Simulation summary

Formula & Symmetry & Method & Interband ε2 (3 eV) & Interband ε2 (5 eV) \\
\hline
Y$_2$MgRh$_2$ & Immm & r2SCAN meta-GGA & 17 & 7.1 \\